Calculated properties

GGA-PBEsol predicts that monoclinic Hf3ZrN4 in #12 (uniaxially strained by +1.5% along [010]) has a volume of 11.5 Å³ per atom.